Calculated properties

* a-HfO2 slab with 6.7 surface OH per nm², MoO2Cl2 adsorbed on a full inhibitor layer of bis(dimethylamino)dimethylsilane (bound by SiMe2(NMe2)2 + H* → SiC4H12N* + C2H7N; 1.7 per nm²), less one molecule per cell,, slab cell with a surface area of 1.19 nm²: transition-state theory on HSE06-D3(BJ)//r2SCAN+rVV10 (remark: not checked against measurements; one patch of a glass that a learned potential made; with estimated vibrations) Arrhenius activation energy of molecular desorption (400 °C) 1.52 eV, log10 of the rate constant of molecular desorption in s⁻¹ (250 °C) 3.2, log10 of the rate constant of molecular desorption in s⁻¹ (400 °C) 6.5, log10 of the rate constant of molecular desorption in s⁻¹ (550 °C) 8.6
* (0001)-oriented hexagonal La2O3 with a hydroxyl-terminated surface carrying 10.0 OH sites per nm², HfCl4 adsorbed on a full inhibitor layer of butanethiol (bound by BuSH + OH* → C4H9S* + H2O; 5.8 per nm²), less one molecule per cell,, slab cell with a surface area of 1.20 nm²: transition-state theory on rev-vdW-DF2//r2SCAN+rVV10 (remark: not checked against measurements; the slab has a lower form; the surface has many forms, and lower ones may exist; with estimated vibrations) Arrhenius activation energy of molecular desorption (250 °C) 0.38 eV, log10 of the rate constant of molecular desorption in s⁻¹ (150 °C) 11.9, log10 of the rate constant of molecular desorption in s⁻¹ (250 °C) 12.8
* Ge(100)-(2×1), with one H on each dimer atom, MoCl5 adsorbed, 1.28 nm² cell: transition-state theory on HSE06-D3(BJ)//r2SCAN+rVV10 (remark: not checked against measurements; an electron probably moves on adsorption; its electronic state is in doubt) Arrhenius activation energy of molecular desorption (250 °C) 0.97 eV, log10 of the rate constant of molecular desorption in s⁻¹ (150 °C) 5.4, log10 of the rate constant of molecular desorption in s⁻¹ (250 °C) 7.6, log10 of the rate constant of molecular desorption in s⁻¹ (350 °C) 9.1, log10 of the rate constant of molecular desorption in s⁻¹ (450 °C) 10.1
* bare Co(0001), tricarbonyl(cycloheptatriene)molybdenum adsorbed, 0.84 nm² cell: transition-state theory on rev-vdW-DF2//r2SCAN+rVV10 (remark: this method missed its lab check on desorption) Arrhenius activation energy of molecular desorption (250 °C) 2.64 eV, log10 of the rate constant of molecular desorption in s⁻¹ (150 °C) -10.8, log10 of the rate constant of molecular desorption in s⁻¹ (250 °C) -4.8, log10 of the rate constant of molecular desorption in s⁻¹ (350 °C) -0.7, log10 of the rate constant of molecular desorption in s⁻¹ (450 °C) 2.2
* a-SiO2 slab with 4.1 surface OH per nm², dicarbonyl(cyclopentadienyl)cobalt adsorbed on a full inhibitor layer of acetic acid (bound by AcOH + OH* → C2H3O2* + H2O; 3.4 per nm²), less one molecule per cell,, slab cell with a surface area of 1.45 nm²: transition-state theory on r2SCAN+rVV10 (remark: not checked against measurements; one patch of a glass that a learned potential made; the slab has a lower form; with estimated vibrations) Arrhenius activation energy of molecular desorption (250 °C) 0.58 eV, log10 of the prefactor of molecular desorption in s⁻¹ (250 °C) 17.2, log10 of the rate constant of molecular desorption in s⁻¹ (150 °C) 10.3, log10 of the rate constant of molecular desorption in s⁻¹ (250 °C) 11.6, log10 of the rate constant of molecular desorption in s⁻¹ (350 °C) 12.5
* pristine Ru(0001), HfCl4 adsorbed on a full inhibitor layer of acetone (bound by acetone → C3H5O* + ½ H2; 4.4 per nm²), less one molecule per cell,, slab cell with a surface area of 1.57 nm²: transition-state theory on r2SCAN+rVV10 (remark: not checked against measurements; with estimated vibrations) Arrhenius activation energy of molecular desorption (250 °C) 1.32 eV, log10 of the prefactor of molecular desorption in s⁻¹ (250 °C) 17.6, log10 of the rate constant of molecular desorption in s⁻¹ (150 °C) 1.8, log10 of the rate constant of molecular desorption in s⁻¹ (250 °C) 4.9, log10 of the rate constant of molecular desorption in s⁻¹ (350 °C) 6.9
* native-oxide model for ruthenium consisting of a disordered RuO2 layer on Ru(0001) with 3.8 OH per square nanometre, HfCl4 adsorbed on a full inhibitor layer of butanethiol (bound by BuSH + OH* → C4H9S* + H2O; 3.8 per nm²), slab cell with a surface area of 1.57 nm²: transition-state theory on r2SCAN+rVV10 (remark: not checked against measurements; one patch of a glass that a learned potential made; with estimated vibrations) Arrhenius activation energy of molecular desorption (250 °C) 1.33 eV, log10 of the prefactor of molecular desorption in s⁻¹ (250 °C) 18.7, log10 of the rate constant of molecular desorption in s⁻¹ (150 °C) 2.9, log10 of the rate constant of molecular desorption in s⁻¹ (250 °C) 5.9, log10 of the rate constant of molecular desorption in s⁻¹ (350 °C) 8.0
* amorphous WO3 with 4.1 OH per nm² (a model of tungsten's native oxide), carrying the product of O-H* + Mo(cht)(CO)3 → O-Mo(CO)3(cht·H)*, H2 adsorbed, slab cell with a surface area of 1.46 nm²: transition-state theory on HSE06-D3(BJ)//r2SCAN+rVV10 (remark: not checked against measurements; one patch of a glass that a learned potential made; the precursor's own reaction is doubtful) Arrhenius activation energy of molecular desorption (250 °C) 0.03 eV, log10 of the rate constant of molecular desorption in s⁻¹ (150 °C) 12.0, log10 of the rate constant of molecular desorption in s⁻¹ (250 °C) 12.1, log10 of the rate constant of molecular desorption in s⁻¹ (350 °C) 12.1, log10 of the rate constant of molecular desorption in s⁻¹ (450 °C) 12.1
* amorphous MoO3 surface bearing 4.1 OH groups per square nanometer, a model of the native oxide on Mo metal, Mo(C6H6)2 adsorbed, slab cell with a surface area of 1.46 nm²: transition-state theory on optB88-vdW//r2SCAN+rVV10 (remark: not checked against measurements; a structure isn't fully relaxed; one patch of a glass that a learned potential made) Arrhenius activation energy of molecular desorption (250 °C) 2.30 eV, log10 of the rate constant of molecular desorption in s⁻¹ (150 °C) -9.9, log10 of the rate constant of molecular desorption in s⁻¹ (250 °C) -4.6, log10 of the rate constant of molecular desorption in s⁻¹ (350 °C) -1.1, log10 of the rate constant of molecular desorption in s⁻¹ (450 °C) 1.5
* amorphous Si3N4 functionalized with fluorine at 4.3 atoms/nm² and NH at 4.3 groups/nm², tricarbonyl(2,3-dimethylbutadiene)ruthenium adsorbed, slab cell with a surface area of 1.16 nm²: transition-state theory on HSE06-D3(BJ)//r2SCAN+rVV10 (remark: not checked against measurements; one patch of a glass that a learned potential made; the slab has a lower form) Arrhenius activation energy of molecular desorption (250 °C) 0.79 eV, log10 of the rate constant of molecular desorption in s⁻¹ (150 °C) 8.5, log10 of the rate constant of molecular desorption in s⁻¹ (250 °C) 10.3, log10 of the rate constant of molecular desorption in s⁻¹ (350 °C) 11.5, log10 of the rate constant of molecular desorption in s⁻¹ (450 °C) 12.4
* pristine Cu(111), tricarbonyl(1,3-cyclohexadiene)ruthenium adsorbed on a full inhibitor layer of 3-hexyne (bound by hexyne → C6H9* + ½ H2; 2.7 per nm²), less one molecule per cell,, slab cell with a surface area of 1.48 nm²: transition-state theory on optB88-vdW//r2SCAN+rVV10 (remark: not checked against measurements; the inhibitors move aside, over an unknown barrier; with estimated vibrations) Arrhenius activation energy of molecular desorption (250 °C) 0.88 eV, log10 of the rate constant of molecular desorption in s⁻¹ (150 °C) 7.5, log10 of the rate constant of molecular desorption in s⁻¹ (250 °C) 9.6, log10 of the rate constant of molecular desorption in s⁻¹ (350 °C) 10.9
* wurtzite-structure (B4) CoO(0001) with 5.7 bridging OH per nm², standing in for the native oxide of cobalt, tricarbonyl(trimethylenemethane)ruthenium adsorbed on a full inhibitor layer of aniline (bound by aniline + OH* → C6H6N* + H2O; 3.6 per nm²), less one molecule per cell,, slab cell with a surface area of 1.40 nm²: transition-state theory on HSE06-D3(BJ)//r2SCAN+rVV10 (remark: not checked against measurements; with estimated vibrations) Arrhenius activation energy of molecular desorption (250 °C) 0.63 eV, log10 of the rate constant of molecular desorption in s⁻¹ (150 °C) 10.0, log10 of the rate constant of molecular desorption in s⁻¹ (250 °C) 11.5, log10 of the rate constant of molecular desorption in s⁻¹ (350 °C) 12.4
* bare β-Mo2N(001), MoCl5 adsorbed, slab cell with a surface area of 1.44 nm²: transition-state theory on optB88-vdW//r2SCAN+rVV10 (remark: not checked against measurements; its electronic state is in doubt; r2SCAN+rVV10's magnetism here may be an artefact; the slab has a lower form) Arrhenius activation energy of molecular desorption (250 °C) 6.31 eV, log10 of the rate constant of molecular desorption in s⁻¹ (150 °C) -55.8, log10 of the rate constant of molecular desorption in s⁻¹ (250 °C) -41.4, log10 of the rate constant of molecular desorption in s⁻¹ (350 °C) -31.7, log10 of the rate constant of molecular desorption in s⁻¹ (450 °C) -24.7
* pristine TiN(100), bis(ethylcyclopentadienyl)ruthenium adsorbed on a full inhibitor layer of benzaldehyde (bound by benzaldehyde → benzaldehyde*; 2.2 per nm²), less one molecule per cell,, slab cell with a surface area of 1.78 nm²: transition-state theory on r2SCAN+rVV10 (remark: not checked against measurements; with estimated vibrations) Arrhenius activation energy of molecular desorption (250 °C) 1.45 eV, log10 of the prefactor of molecular desorption in s⁻¹ (250 °C) 18.2, log10 of the rate constant of molecular desorption in s⁻¹ (150 °C) 0.9, log10 of the rate constant of molecular desorption in s⁻¹ (250 °C) 4.3, log10 of the rate constant of molecular desorption in s⁻¹ (350 °C) 6.5
* pristine W(110), Si2Cl6 adsorbed on a full inhibitor layer of aniline (bound by aniline → C6H6N* + ½ H2; 2.7 per nm²), less one molecule per cell,, slab cell with a surface area of 1.48 nm²: transition-state theory on optB88-vdW//r2SCAN+rVV10 (remark: not checked against measurements; with estimated vibrations) Arrhenius activation energy of molecular desorption (400 °C) 0.76 eV, log10 of the rate constant of molecular desorption in s⁻¹ (250 °C) 9.5, log10 of the rate constant of molecular desorption in s⁻¹ (400 °C) 11.2, log10 of the rate constant of molecular desorption in s⁻¹ (550 °C) 12.2
* amorphous Al2O3 with 7.2 OH per nm², bis(acetylacetonato)dioxomolybdenum adsorbed on a full inhibitor layer of bis(dimethylamino)dimethylsilane (bound by SiMe2(NMe2)2 + H* → SiC4H12N* + C2H7N; 1.8 per nm²), 1.11 nm² cell: transition-state theory on r2SCAN+rVV10 (remark: not checked against measurements; crowded by its periodic images; one patch of a glass that a learned potential made; the slab has a lower form; with estimated vibrations) Arrhenius activation energy of molecular desorption (250 °C) 0.67 eV, log10 of the prefactor of molecular desorption in s⁻¹ (250 °C) 18.6, log10 of the rate constant of molecular desorption in s⁻¹ (150 °C) 10.5, log10 of the rate constant of molecular desorption in s⁻¹ (250 °C) 12.1
* Si0.5Ge0.5(100)-(2×1), with one H on each dimer atom, tetrakis(ethylmethylamido)hafnium adsorbed, 1.22 nm² cell: transition-state theory on r2SCAN+rVV10 (remark: not checked against measurements; crowded by its periodic images; one random arrangement of the alloy) Arrhenius activation energy of molecular desorption (250 °C) 0.75 eV, log10 of the prefactor of molecular desorption in s⁻¹ (250 °C) 19.4, log10 of the rate constant of molecular desorption in s⁻¹ (150 °C) 10.5, log10 of the rate constant of molecular desorption in s⁻¹ (250 °C) 12.2
* clean CoSi2(111) terminated by a Si-Co-Si trilayer, MoCl5 adsorbed on a full inhibitor layer of aniline (bound by aniline → C6H6N* + H*; 3.6 per nm²), slab cell with a surface area of 1.10 nm²: transition-state theory on rev-vdW-DF2//r2SCAN+rVV10 (remark: not checked against measurements; the adsorbed precursor is ionized, so this holds only at about one per cell; with estimated vibrations) Arrhenius activation energy of molecular desorption (400 °C) 0.83 eV, log10 of the rate constant of molecular desorption in s⁻¹ (250 °C) 8.8, log10 of the rate constant of molecular desorption in s⁻¹ (400 °C) 10.6, log10 of the rate constant of molecular desorption in s⁻¹ (550 °C) 11.7
* pristine Mo(110), MoO2Cl2 adsorbed on a full inhibitor layer of tris(dimethylamino)(methyl)silane (bound by SiMe(NMe2)3 → SiC5H15N2* + C2H6N*; 1.3 per nm²), less one molecule per cell,, slab cell with a surface area of 1.54 nm²: transition-state theory on rev-vdW-DF2//r2SCAN+rVV10 (remark: not checked against measurements; with estimated vibrations) Arrhenius activation energy of molecular desorption (400 °C) 4.75 eV, log10 of the rate constant of molecular desorption in s⁻¹ (250 °C) -27.6, log10 of the rate constant of molecular desorption in s⁻¹ (400 °C) -17.4, log10 of the rate constant of molecular desorption in s⁻¹ (550 °C) -10.9